DFT results

1. rhombohedral chromium silicon telluride (CrSiTe3) (No. 148), sheet, 2 ML: HSE maximum local spin moment 3.429 Bohr magnetons
2. RhSe2O8 (C2/m): rev-vdW-DF2 maximum local spin moment 0.543 Bohr magnetons
3. monoclinic TaNbVO6 (No. 8): HSE maximum local spin moment 2.673 Bohr magnetons, ΔE_mix vs. C2/m Ta2VO6 and C2/m Nb2VO6 -0.097 meV/atom
4. alpha-PbCl2-type manganese(II) fluoride, (010)-oriented surface, film 10.5 angstroms in thickness: r²SCAN (remark: not the ground state) maximum local spin moment 4.431 Bohr magnetons